First-principles data

Task: estimate the PET-OMat-S (machine-learned potential) result for a neutral missing zinc atom in zinc-blende ZnS [F-43m] (32-atom cell, Zn-rich).
Answer: ΔEf 4.20 eV